bare W(110) surface, surface W atom (bonded to 10 W, and to C and O of the adsorbate; 0.1 Å above the adsorbate-free surface's top heavy atom; one of 3 alike) beside the adsorbed product of the step Ru(dmbd)(CO)3 → Ru(dmbd)(CO)2* + CO* (dmbd = 2,3-dimethylbutadiene), adsorbate coverage of 0.88 per nm²
functional: r2SCAN ΔSCF on r2SCAN+rVV10 geometries
remark: its lab check passed, but had no case like this; the product may have lower forms
W 4f7/2 core-level binding energy relative to E_F (calibrated against one experimental peak): 31.33 eV
binding energy offset of the tungsten 4f7/2 photoemission peak from the substrate's own peak: -0.06 eV
initial-state part of BE(W 4f7/2) − BE(substrate W 4f7/2): 0.07 eV
relaxation contribution to the W 4f7/2 chemical shift with respect to the substrate peak: -0.13 eV